{"formula": "TiWMo2Si8", "sg": "P4/mmm", "xc": "r2SCAN meta-GGA", "average DOS within approximately ±0.4 eV of the Fermi level [states/eV per atom]": 0.208}